We ran HSE06 on a neutral N interstitial in Ba2GaBi5 (I4mm) (32-atom cell, from the pure elements) (remark: doubtful: it includes the strain energy of another functional's geometry) and found that its defect formation energy is 1.46 eV.
When Ag2V3 (I4/mmm) is calculated with r²SCAN, the density of states within about 0.4 eV of the Fermi level is 0.771 states/eV per atom.
We ran r²SCAN+SOC on a neutral Ar interstitial in Cu2SiSe3 (Imm2) (30-atom cell, from the pure elements) (remark: doubtful: it includes the strain energy of another functional's geometry) and found that its defect formation energy is 3.96 eV.
We ran LDA on Sn substituting for Al in In7AlAs3Sb5 (P3m1) (1 in 4) (remark: doubtful: the moment doesn't fit the electron count, so bands are partly filled on this k-mesh) and found that its net spin moment of the cell is 0.701 μB and its largest spin moment on one atom is 0.176 μB.
When an atomically thin sheet of Pt3Se7TeTi (Cm) (1 layer) is calculated with r²SCAN+D3(BJ), the cleavage energy is 0.39 J/m2.
We ran SG4 on the (010) surface of Lu2S2Te (Immm) (5.2 Å film) and found that its ionization energy is 5.58 eV.
When a (001) film of Au3Ag4 (about 12 Å thick, with Hg for the outermost Ag) is calculated with TM, the work function is 4.41 eV.
We ran HSE06 on a sheet of In2Ga4Te3S3 and found that its calculated widest gap near the Fermi level is 2.215 eV and its calculated gap between filled and empty levels is 2.215 eV.
When an atomically thin sheet of MnSeTe (P3m1) (2 layers) is calculated with HSE06 (remark: doubtful), the work function is 4.86 eV.
We ran HISS on a substitutional Ti impurity at the Cu site (Ti_Cu) in delafossite CuLaO2 (1 in 8) and found that its calculated widest gap near the Fermi level is 1.790 eV, its calculated gap between filled and empty levels is 1.419 eV and its net spin moment of the cell is 3 μB.
When Au2S3Se3Sr2Y2 (Pm) is calculated with PET-OMAD-S (machine-learned potential), the bulk modulus is 50 GPa.
When Ti4Ta4W3 (C2/m) is calculated with EAM (force field), the bulk modulus is 168 GPa.